DFT results

formula	space group	system	method	remark	result
ScSn2	I41/amd	-	DFT-LDA	doubtful: it includes the strain energy of another functional's geometry	E_form -0.51 eV/atom
SrSnNbTiO6	F-43m	P = 2.5 GPa	DFT (PBE)	-	unit cell dimension a 7.972 Å; calculated density 5.809 g/cc; mean distance to the closest neighbouring atom 2.151 Å; shortest bond length from Nb to its first coordination sphere 2.006 Å; d_max from Nb to its first coordination shell 2.006 Å; relative volume change -1.407 %